At the PBEsol ΔSCF on r²SCAN+rVV10 geometries level, an N atom (in C10H31N5Ta; bonded to 2 C and Ta; one of 3 alike) of reacted Ta(NMe2)5 (turned into C10H31N5Ta (with H from the slab, on Ga and O)) on amorphous InGaZnO4 with 6.9 OH per nm² (coverage 0.86 per nm²) (remark: not checked against measurements; one small patch, and a learned potential made the glass; the surface is metastable, as it has a lower form; other products may be lower) shows a core-level N 1s binding-energy shift relative to N bonded to 2 C and Ta in gaseous Ta(NMe2)5, a mean over 5 such atoms of 0.02 eV.

According to r²SCAN ΔSCF on HSE06 geometries, an N atom (bonded to 3 Si at 1.65 to 2.01 Å; 1.6 Å from the defect's centre; 3.7 Å into the amorphous Si3N4 from the interface at the N face (000-1) of Al0.25Ga0.75N) at an N vacancy (charge +1; 2.3 Å into the amorphous Si3N4 from the interface at the N face (000-1) of Al0.25Ga0.75N) in a stack of Si3N4 on the polar faces of Al0.25Ga0.75N (remark: atoms' shifts narrowly missed their lab check; one small model of the interface; includes a wider rearrangement of the stack; a bond of the stack has broken; a lower structure may be missing) has a N 1s core-level shift relative to the same atom in the defect-free structure of 0.30 eV.

According to PBEsol ΔSCF on r²SCAN+rVV10 geometries, an N atom (in C4H12NO3Si; bonded to 2 C and Si; accepting an H bond from O) of the adsorbed product of the step O-SiMe2(NMe2)* + O3 → O-SiMe(NMe2)(OOOMe)* (earlier: SiMe2(NMe2)2 binds at O-H and loses NMe2 as HNMe2) on α-cristobalite SiO2(101) with 4.9 single silanols per nm² (coverage 0.61 per nm²) (remark: not checked against measurements; the product may have lower forms) has a N 1s photoemission peak shift on the binding-energy scale, taking N coordinated to 2 C and one Si in vapor-phase SiMe2(NMe2)2 as zero of 0.84 eV.

At the r²SCAN ΔSCF on HSE06 geometries level, an N atom (bonded to 3 Ga at 1.81 to 1.89 Å; 2.7 Å from the defect's centre; 1.2 Å into the GaN from the interface at the N face (000-1) of GaN) at an N vacancy (charge +3; 3.3 Å into the GaN from the interface at the N face (000-1) of GaN) in a stack of Si3N4 on the polar faces of GaN (remark: atoms' shifts narrowly missed their lab check; one small model of the interface; a final state kept from drawing electrons into an empty level) shows a N 1s binding energy minus its average over interior sites of the GaN without the defect of 0.74 eV.